Simulation summary

When the (001) facet of tetragonal S1 Sb4 Sc5 (I4/mmm) (14.2 Å film) is calculated with HSE03 (remark: doubtful), the E_vac − EF is 3.97 eV.
We ran DFT-HSE06 on a slab model of the (100) surface of Pd2 Zn2 Zr1 (about 11 Å thick (on the ordered crystal's own axes), with Au for the outermost Pd) and found that its E_vac − EF is 4.51 eV.
We ran DFT-r2SCAN on the (001) surface of FeB-type HfSi (Pnma) (5.2 Å film) and found that its E_vac − EF is 4.16 eV.
We ran DFT-PBEsol on the (010) facet of monoclinic As2 La1 (P2_1/c) (10.2 Å film) and found that its E_vac − EF is 3.42 eV.
When the (11-20) facet of trigonal In3 Pd2 (P-3m1) (4.5 Å film) is calculated with SCAN+rVV10, the E_vac − EF is 4.53 eV.
When the (110) surface of CaMgLa2 (P4mm) (13.0 Å film) is calculated with DFT-PBEsol, the E_vac − EF is 2.96 eV.
We ran DFT-r2SCAN on a two-dimensional crystal of tetragonal Se2 Ti3 (I4/mmm) (2 layers) and found that its E_vac − EF is 4.28 eV.
We ran TASK on the (001) surface of Tl2HgSiTe4 (I-42m) (17.5 Å film) and found that its E_vac − EF is 5.16 eV.
We ran DFT-PBEsol on the (10-10) facet of hexagonal In1 Pd1 Sr1 (P-62m) (19.6 Å film) and found that its E_vac − EF is 2.61 eV.
When a slab model of the (11-20) surface of As2 Mg2 Y1 (about 11 Å thick (on the ordered crystal's own axes), with In for the outermost Mg) is calculated with HISS+SOC, the E_vac − EF is 3.59 eV.
When the (001) facet of monoclinic Mo1 Ru6 (C2/m) (11.9 Å film) is calculated with DFT-HSE06, the E_vac − EF is 4.19 eV.
We ran r²SCAN+rVV10 on the (110) surface of Ti4RhCo (P4/mmm) (8.5 Å film) and found that its E_vac − EF is 4.25 eV.
We ran r²SCAN+SOC on the (010) facet of monoclinic Au1 Ca2 Ge2 (C2/m) (4.4 Å film) and found that its E_vac − EF is 2.98 eV.
We ran HISS on the (10-10) facet of hexagonal Ni2 W1 (P6/mmm) (7.0 Å film) and found that its E_vac − EF is 4.99 eV.
We ran MS-B86bl on a two-dimensional crystal of orthorhombic Se5 V1 (Cmcm) (1 layer) and found that its E_vac − EF is 4.27 eV.
We ran DFT-r2SCAN on the (11-20) facet of rhombohedral N4 Nb1 Zr3 (R-3m) (4.8 Å film) and found that its E_vac − EF is 3.20 eV.